{"formula": "GaIrGe2", "sg": "Cmcm, No. 63", "xc": "HSE", "remark": "doubtful: it includes the strain energy of another functional's geometry", "ΔEf [eV/atom]": -0.29}